DFT results

Formula & Symmetry & Case & Theory & Remark & Result \\
\hline
neon–lanthanum neutral-atom pair in isolation & - & lowest electronic state found, relative to the separate atoms & scalar-relativistic LDA & not checked against measurements & V(r = 0.5 Å) 1040.5 eV; V(r = 0.6 Å) 607.7 eV; V(r = 0.7 Å) 369.2 eV; V(r = 0.8 Å) 222.3 eV; V(r = 0.9 Å) 135.4 eV; V(r = 1 Å) 84.84 eV \\
non-crystalline InGaZnO₄ & - & Zn atom (bonded to 4 O; 3.99 Å from the defect) at an O vacancy (charge 0; the missing O was bonded to 1 In, 1 Ga and 2 Zn; nearest metals Ga at 1.5 Å, Zn at 1.7 Å, In at 2.3 Å, Zn at 2.6 Å and Zn at 3.3 Å) & HSE06 on r2SCAN geometries & such values missed their lab check; a learned potential made the glass & ⁶⁷Zn quadrupolar coupling constant C_Q 18.0 MHz \\
Ir & Fm-3m & 1/6[11-2](111) slip, under 3% compressive strain along the plane's normal, counting the work against that constant stress & r2SCAN & - & magnitude of the slip displacement vector 1.570 Å \\
amorphous gallium zinc oxide with an atomic Ga:Zn ratio of 1:1 & - & Ga atom (bonded to 4 O; 2.56 Å from the defect) at interstitial H (charge +1; as a hydroxyl; nearest metals Ga at 2.4 Å, Ga at 2.6 Å, Zn at 2.6 Å, Zn at 2.6 Å and Zn at 2.6 Å) & r2SCAN & not checked against measurements; a learned potential made the glass; includes a lasting rearrangement of the glass; without the cell's charged background, about 0.2 eV higher per unit of positive charge; with the core hole its sign may differ & Ga 1s BE shift (initial state only) vs. mean Ga BE of the defect-free film 0.15 eV; initial-state chemical shift of the Ga 1s XPS binding energy from the same atom's defect-free value -0.42 eV \\
amorphous SiO₂ with a surface OH density of 4.1 nm⁻² & - & N atom (in a molecule with no bond to the surface; bonded to 2 C and Zr; one of 3 alike) of intact adsorbed ZrCp(NMe2)3, coverage 0.69 per nm² & r2SCAN on r2SCAN+rVV10 geometries & one small patch, and a learned potential made the glass; the surface is metastable, as it has a lower form; at best metastable, as a reacted form is lower & ground-state q_Bader(N) -1.28 e; net Bader charge of the core-ionized nitrogen atom, core-hole charge included -1.21 e; ΔN_Bader of the adsorbate (core-hole state minus ground state, overestimates charge transfer) 0.06; spread of the N 1s initial-state shifts across like atoms (highest minus lowest) 0.33 eV \\
polar orthorhombic (Pca21) Hf0.25Zr0.75O2 with uncompensated vacancies on 1.56% of the O sites & - & stress-free, one quasi-random Zr24Hf8O63 cell, uniform polarization reversal through the tetragonal structure & HSE06 on r2SCAN+rVV10 geometries & not checked against measurements & polarization reversal barrier 48.6 meV per formula unit \\
loss of one H atom from adsorbed CHCHCHCH(CH)O to the Mo(111) surface, leaving CHCHCHCH(C)O* and H* & - & - & harmonic transition-state theory on r2SCAN+rVV10//rev-vdW-DF2 & the same calculation in rev-vdW-DF2 missed its lab check on barriers & lg(k_fwd/s⁻¹) at 200 °C 11.3; lg(k_fwd/s⁻¹) at 300 °C 11.6; lg(k_fwd/s⁻¹) at 400 °C 11.9; log10(k_rev/s⁻¹) at 300 °C, per site at unit coverages 4.5 \\
Lu-doped wurtzite AlN with Lu on 8.33% of cation sites & - & (0001) film at +3% biaxial strain, one quasi-random Al44Lu4N48 cell, single domain & r2SCAN+rVV10 & not checked against measurements & piezoelectric tensor component e33 2.39 C/m2; piezoelectric tensor component e31 -0.50 C/m2; piezoelectric tensor component e15 -0.11 C/m2; substrate-clamped piezoelectric coefficient (e31,f) -1.55 C/m2 \\
wurtzite-type GaN with scandium on 50% of the cation sites, segregated to every second (0001) plane & - & stress-free, Ga24Sc24N48 cell, lowest unconstrained path found for polarization reversal in 48 formula units & HSE06 on r2SCAN+rVV10 geometries & not checked against measurements & polarization reversal barrier 63.4 meV per formula unit \\
gaseous TiEt⁺ & - & rearranged, cation of: ethyltitanium & ωB97M-V//ωB97X-D3(BJ) & - & ground-state spin multiplicity (2S + 1) 3 \\
AlHI₂ on the Al-terminated (110) surface of Al₃Ti & - & - & detailed balance with unit sticking on r2SCAN+rVV10//rev-vdW-DF2 & the same calculation in rev-vdW-DF2 missed its lab check on binding energies & log10(k_des/s⁻¹) at 200 °C -8.2; log10(k_des/s⁻¹) at 300 °C -3.8; log10(k_des/s⁻¹) at 400 °C -0.7 \\
bare Ge(100), with buckled dimers (p(2×2)) & - & etch step CHF3(g) → CHF2 (on 1 Ge) + F (on 1 Ge) (CHF3 breaking its C-F bond), 1.28 nm² cell & transition-state theory on RPBE//r2SCAN+rVV10 & not checked against measurements & log10 r (r in s⁻¹ per free site) from the gas phase at 1 Torr, 25 °C -21.9; log10 r (r in s⁻¹ per free site) from the gas phase at 1 Torr, 250 °C -11.7; log10 r (r in s⁻¹ per free site) from the gas phase at 1 Torr, 600 °C -6.0 \\
aluminum vacancy on a D022-structured Al₃Hf surface with (001) orientation and an outermost Al layer & - & top atoms shifted to the lowest form found in the cut's own cell & r2SCAN & not checked against measurements & Vineyard effective frequency 7.4 THz; absolute value of the transition-state imaginary frequency 1.7 THz \\
the gas-phase reaction MoOI3 → MoOI2 + I & - & - & a collision-limit estimate on ωB97M-V//PBE0-D3(BJ) with Lindemann falloff & not checked against measurements; unsure, as CCSD(T) disagrees & upper-limit log10 k (k in s⁻¹) at 300 °C with 100 Pa of N₂ as bath gas -2.1 \\
the gas-phase dissociation Ir(Me-amd)(CO)⁻ (rearranged) → Ir(Me-amd)⁻ (rearranged) + CO & - & Me-amd: N,N'-dimethylacetamidinato & ωB97M-V//ωB97X-D3(BJ) & not checked against measurements; far from the other functionals; includes a large, rough spin-orbit shift & 0 K dissociation energy 3.49 eV \\
reaction Co(tmeda)* → Co* + tmeda* on Si-terminated CoSi2(111) precovered with 2.7 Co per nm² & - & 1.12 nm² cell, tmeda: tetramethylethylenediamine & r2SCAN+rVV10//rev-vdW-DF2 & the same calculation in rev-vdW-DF2 missed its lab check on clean surfaces' barriers; the barrier may be far too high, as the path may not begin at the reactant's lowest pose; may include the slab's own magnetism & coverage-induced shift of the transition-state energy from its clean-surface value, both relative to the gas phase 0.96 eV \\
anatase TiO₂:Bi (2 Bi replacing Ti, 1 O vacancy, 16-formula-unit cell) & - & lowest arrangement found, stress-free, space group P-1 & DD-PBE0 on r2SCAN+rVV10 geometries & not checked against measurements; the anatase cell is partly reconstructed & computed energy gap 3.06 eV \\
Si₃₂C₁₆O₄₈H₃₂ model of organosilicate glass (SiCOH) in which one bridge in four is CH₂ & - & reaction Si-C + H2 → Si-H + H-C of one molecule with one Si-C bond, at one 1.86 Å bond picked for a low transition state, with the attacked Si bonded to 1 O and 3 C, and the leaving C to 2 H and 2 Si at angles of 99°, 107° and 132° to the bond & r2SCAN+rVV10 & the glass is a bond-switching model; other bonds change too & ZPE correction to the TS energy (relative to the gas-phase molecule and the empty glass) 0.12 eV \\
zinc blende GaP & - & carbon atom occupying a gallium lattice site (C(Ga)), charge +1, no free-carrier scattering & r2SCAN + T-matrix and Boltzmann transport & this method missed its lab check on dopants that give free carriers; the defect's scattering is probably a little low & lattice contribution to the thermal conductivity at 300 K with 1 × 10¹⁷ defects per cm³ 104 W/mK; lattice thermal conductivity κL (300 K, 1e18 defects/cm³) 103 W/mK; lattice thermal conductivity (LTC) with 1 × 10^19 defects/cm^3 at T = 300 K 93.9 W/mK; lattice thermal conductivity at 300 K for a defect concentration of 1 × 10²⁰ cm⁻³ 58.3 W/mK; phonon heat conductivity for 1 × 10²¹ defects per cubic centimeter at 300 K 23.2 W/mK \\
dissociation of adsorbed CH₂CH into adsorbed CH₂ and CH on the Si-terminated (112) surface of tetragonal MoSi₂ & - & - & rev-vdW-DF2 & not checked against measurements; the surface itself rearranges & reaction energy E_rxn, non-interacting separate adsorbates -0.35 eV \\
hexagonal La2O3 & P-3m1 & N on O's site next to a vacancy of La, in its lowest form at each charge & HSE06 & the supercell may bias an open shell's anisotropy; not checked against measurements & dE_f/dε_∥ ((001) biaxial strain, tension positive, charge state +1, EF = E_VBM) 66 meV/%; dE_f/dε for uniaxial stress ∥ [100] (ε > 0 in tension, q = +1, EF = E_VBM, min. over orientations) 2 meV/%; maximum strain derivative of the defect formation energy over orientations, uniaxial tension along [100], charge state +1, Fermi level at the VBM 16 meV/% \\
gas-phase dissociation SiH2(NsBu2)⁺ → SiH2 + NsBu2⁺ (rearranged) & - & - & ωB97M-V//ωB97X-D3(BJ) & not checked against measurements & 0 K dissociation energy 1.42 eV \\
β-Ga₂O₃ & - & defect pair of the oxygen self-interstitial and the oxygen self-interstitial (Oᵢ–Oᵢ), charge -1, spin 1/2, about Ci symmetry, nucleus: Ga with 6 O at 1.93 to 2.13 Å, 2.6 Å from the atom with the most spin, mean of 2 alike & DD-PBE0 on HSE06 geometries & this charge is never the stable one; the isotropic part lacks core polarization & gallium-69 contact hyperfine constant -4.12 MHz; b(⁶⁹Ga) (axial hf term, A∥ = a + 2b) 0.88 MHz \\
Hf₂Pd & I4/mmm & r2SCAN structure & r2SCAN + Boltzmann transport with a constant mean free path & this method missed its lab check & ordinary low-field Hall coefficient RH for B ∥ a at 295 K (negative for electrons) 2.48 ×10⁻¹⁰ m³/C; ordinary Hall coefficient R0 in the low-field limit (T = 295 K, H ∥ c, negative for electrons) -0.883 ×10⁻¹⁰ m³/C; ordinary ⟨RH⟩ (295 K, B → 0, orientation average) 1.36 ×10⁻¹⁰ m³/C \\
the gas-phase dissociative ionization e⁻ + MgHCl → MgH + Cl⁺ + 2 e⁻ & - & - & ωB97M-V//ωB97X-D3(BJ) & not checked against measurements & 0 K thermochemical limit for the reaction 17.93 eV \\
TiSi2 & Fddd & free-standing 1.49 nm thick (001) film, with a the shortest axis and c the longest, 7 atomic layers, 300 K, current along [1-10] & RPBE on rescaled r2SCAN geometries & not checked against measurements & ballistic conductance per unit width for a Fermi level shift of -0.2 eV 8.83 G₀/nm; ballistic conductance per unit width for a Fermi level shift of -0.1 eV 7.42 G₀/nm; ballistic conductance per unit width for a Fermi level shift of +0.1 eV 8.08 G₀/nm; ballistic conductance per unit width for a Fermi level shift of +0.2 eV 10.4 G₀/nm \\
gas-phase reaction BiH → Bi + H & - & - & CCSD(T)//PBE0-D3(BJ) & not checked against measurements; spin-orbit coupling is treated only roughly & bond dissociation enthalpy at 298 K 206.6 kJ/mol \\
Si₀.₅Ge₀.₅(001) 2×1, H-covered, strained to Si, −2.0% & - & reaction PH3(g) + H* → PH2* + H2(g) (exchange with a surface group; the two bonds swap partners) at a surface Si atom, 2.36 nm² cell & ωB97M-V//r2SCAN+rVV10 & not checked against measurements; one random arrangement of the alloy & pre-reaction adsorption energy, negative when bound -0.29 eV; reaction energy from separated reactants to separated products -0.21 eV; reaction energy excluding product desorption (separated reactants to adsorbed products) -0.26 eV; E_des of the gaseous product 0.05 eV \\
Ni₂Si & Pnma & Ni–Si vacancy pair & RPBE + transition-state theory with r2SCAN vibrations & the same calculation in r2SCAN missed its lab check on diffusion in compounds; a lower path may exist & log₁₀ of the defect's own diffusivity parallel to c (cm²/s, not multiplied by defect concentration) at 300 °C -10.4 \\
pristine W(110) & - & (cyclopentadienyl)tris(dimethylamido)hafnium adsorbed on a full inhibitor layer of octylphosphonic acid (bound by OctPO3H2 → PC8H18O3* + ½ H2; 5.4 per nm²), 1.48 nm² cell & r2SCAN+rVV10 & not checked against measurements & E_ads of the molecule (negative = bound) -0.57 eV \\
PtGa & P2₁3 & r2SCAN structure & r2SCAN + Boltzmann transport with a constant mean free path & this method missed its lab check & low-field ordinary Hall constant at 295 K (positive if hole-like) 12.5 ×10⁻¹⁰ m³/C \\
c-[C(CH(CH₃)₂)CH₂CH₂CH(CH₃)CHCH] adsorbed on Ru(10-15) & - & - & rev-vdW-DF2 & this method missed its lab check & energy of formation from CH₄(g) and H₂(g) 5.24 eV \\